First-principles data

Au6 Cu5 Ni1 [Immm, orthorhombic] was studied in DFT (r2SCAN), where its volume equals 14.4 Å³/atom.
Within rev-vdW-DF2, the (111) surface plane of L12 Mn₃Sb (slab thickness = 8.7 Å) is found to have a work function of 4.38 eV.
Al8 Au3 Ca1 Cu1 [C2/m, monoclinic] was studied in DFT (r2SCAN), where its density of states within about 0.4 eV of the Fermi level equals 0.235 states/eV per atom.
As2 S1 Sc3 [P-3m1, trigonal] was studied in optPBE-vdW (remark: doubtful: it includes the strain energy of another functional's geometry), where its energy of formation equals -1.64 eV/atom.
Within hybrid DFT (HSE06), a neutral Se antisite on the Sn site (SeSn) in In2 Se4 Sn1 Y1 [P2/m, monoclinic] (32-atom supercell) (remark: doubtful: the cell's symmetry or starting geometry may have kept it from a lower structure) is found to have a density of states within about 0.4 eV of the Fermi level of 0.186 states/eV per atom.
Within DFT (r2SCAN), Sc9Ga3O2 [P-3m1] is found to have a lattice constant a of 6.159 Å and a lattice constant c of 7.562 Å.
Within HSE12, the (010) surface plane of Cl1 H2 Lu1 O2 [P2₁/m, monoclinic] (slab thickness = 3.5 Å) is found to have an electron affinity of 1.46 eV.
The (010) surface of MgMnZn6 [Amm2] (12.4 Å film) was studied in PET-OMat-S (machine-learned potential), where its surface energy equals 0.84 J/m2.
Within optPBE-vdW, a Pb atom occupying a Sb lattice site (PbSb) in Nb2 Sb1 Ti1 [P4₂/mmc, tetragonal] (1 out of 8) is found to have a density of states within about 0.4 eV of the Fermi level of 1.120 states/eV per atom.
Within hybrid DFT (HSE06), V substituting for Hf in HfPtZn [P-62m] (16.7% V) is found to have a density of states within about 0.4 eV of the Fermi level of 0.431 states/eV per atom, a spin polarisation near the Fermi level of -11.54 %, a net spin moment of the cell of 2.614 μB and a largest spin moment on one atom of 2.397 μB.
The (11-20) surface of RuNiCu2 [R3m] (5.1 Å film) was studied in HSE03 (remark: doubtful: it includes the strain energy of another functional's geometry), where its surface energy equals 2.08 J/m2.
ordered In₁.₅Ga₀.₅B₂As₃Sb [P1, triclinic] was studied in r2SCAN+D3(BJ), where its density of states within about 0.4 eV of the Fermi level equals 0.092 states/eV per atom.
Within DFT (r2SCAN), θ-MnN is found to have a density of states within about 0.4 eV of the Fermi level of 0.305 states/eV per atom and a largest spin moment on one atom of 3.472 μB. When MnN (θ, tetragonally distorted rocksalt, I4/mmm) is measured, the ordered moment is 3.3 μB (for Mn, 298 K, neutron powder diffraction).
The (001) surface plane of As3 Ru1 [P-1, triclinic] (slab thickness = 19.3 Å) was studied in HLE16, where its calculated band gap equals 0.00 eV.
A neutral Mo monovacancy (VMo) (site 2 of 2) in Mo4 W3 [I4/mmm, tetragonal] (35-atom supercell) was studied in SCAN, where its density of states within about 0.4 eV of the Fermi level equals 0.529 states/eV per atom.
Within PBEsol+SOC, Ti2Ru6B [Fm-3m] is found to have a density of states within about 0.4 eV of the Fermi level of 1.129 states/eV per atom.
Ba2LaAu [P4mm] was studied in DFT (PBEsol), where its density of states within about 0.2 eV of the Fermi level equals 1.455 states/eV per atom, its mean Fermi velocity equals 2.519 10⁵ m/s, its shear modulus (Hill average) equals 10.80 GPa, its Young's modulus (Hill average) equals 27.22 GPa, its elastic constant C11 equals 46.41 GPa and its elastic constant C12 equals 12.29 GPa.
ordered Mg₀.₅Cd₀.₅S [Cm, monoclinic] was studied in DFT (PBEsol), where its mean distance from Cd to its 4 nearest neighbours equals 2.525 Å.
A neutral Ru antisite on the Co site (RuCo) (next to 7 Si) in Co5 Ru3 Si8 [R3, rhombohedral] (32-atom supercell) was studied in DFT (PBEsol), where its density of states within about 0.4 eV of the Fermi level equals 0.588 states/eV per atom, its spin polarisation near the Fermi level equals -6.02 %, its net spin moment of the cell equals 1.854 μB and its largest spin moment on one atom equals 0.397 μB.
A neutral Ga vacancy (site 1 of 3) in Ca2Pt3CuGa4 [P-4m2] (30-atom cell, from the pure elements) was studied in PET-OMat-S (machine-learned potential), where its defect formation energy equals 1.61 eV.
Within DFT (PBEsol), an In atom occupying a Sr lattice site (InSr) (site 2 of 2) in alpha-SrSiO₃ (1 out of 6) is found to have a net spin moment of the cell of 1 μB and a largest spin moment on one atom of 0.237 μB.
ordered Mg₀.₂₅Hg₀.₅Zn₀.₂₅S [P3m1, trigonal] was studied in DD-r2SCANH, where its calculated widest gap near the Fermi level equals 1.681 eV and its calculated gap between filled and empty levels equals 1.681 eV.
An Al atom occupying a Sn lattice site (AlSn) in Nb5 Sn1 [C2/m, monoclinic] (1 out of 4) was studied in vdW-DF2, where its density of states within about 0.4 eV of the Fermi level equals 0.959 states/eV per atom.
Within DFT (LDA), the (110) surface of Ti4CuGa5 [P4/m] (4.4 Å film) is found to have a density of states within about 0.2 eV of the Fermi level of 1.281 states/eV per atom.